compound	space group	system	theory	remark	result
As1 O4 Ta1	Pnna, orthorhombic	-	HSE06	-	formation enthalpy -2.2 eV per atom
zircon-type LuVO4	-	-	HSE06 with spin-orbit coupling where it matters, over all directions	-	electron band mass 1.16 m₀
As4 In2 Mg1 Sn1	I-42m, tetragonal	point defect Tl_Mg	a hydrogen-like model (on r2SCAN+rVV10's band mass)	a hydrogen-like estimate	donor ionization energy ΔE_D from the conduction band edge 0.01 eV; deepest defect level measured from the nearest band edge 0.01 eV
Ag3 As1 Se4	Pmn2_1, orthorhombic	-	r²SCAN	-	cell volume per atom 25 Å³/atom
Ga1 Zn3 Zr2	Fmmm, orthorhombic	-	r²SCAN	-	ρ_calc 7.28 g/cm3; formation energy ΔE_cp relative to the most competing phases -1 meV atom⁻¹; atomization energy per atom 3.57 eV per atom; DOS at E_F 0.42 per eV per atom
As5 Ge1 Zr3	Pm, monoclinic	(001) surface plane	the study of adsorption in HSE06 (starting from r2SCAN's structures)	-	energy of hydrogen adsorption with the Heyd–Scuseria–Ernzerhof (HSE06) functional -0.19 eV; energy of sulfur adsorption with the Heyd–Scuseria–Ernzerhof (HSE06) functional -1.43 eV; HSE06 adsorption energy of H relative to that of S 1.24 eV
Be1 Te2 Zn1	I-42d, tetragonal	-	r2SCAN+rVV10	-	weighted surface energy of the Wulff shape 0.50 J/m²; relative area of the most exposed facet family in the Wulff construction 66 %; flatness of the equilibrium crystal habit 1; elongation of the equilibrium morphology 1; particle sphericity from the Wulff construction 0.90; energy of formation for a particle 5 nanometres in size -0.387 eV per atom
Al2 O7 Si2	C2/c, monoclinic	(11-1) surface plane	r²SCAN	with the H2O split	E_ad of H2O on a metal(loid) cation -1.59 eV; E_ads(H2O) − E_ads(NH3) on a metal or metalloid ion -0.10 eV
Al1 O4 Ta1	C2/m, monoclinic	point defect H_i	r²SCAN	-	interstitial hydrogen binding energy -1.83 eV; effective volume of one added hydrogen atom 3.3 Å3; difference in total cell magnetic moment (with minus without one interstitial H atom) 1 μ_B
Ag3 B1 O3	R32, rhombohedral	(10-11) surface plane	r²SCAN	-	adsorption energy of intact H2 (r²SCAN) -0.16 eV
Ag1 Ga1 Se3 Zn1	I-42d, tetragonal	-	r²SCAN	-	cell volume per atom 24 Å³/atom
Ni2 Sn1	P6_3/mmc, hexagonal	-	r²SCAN	-	calculated bandgap 0.0 eV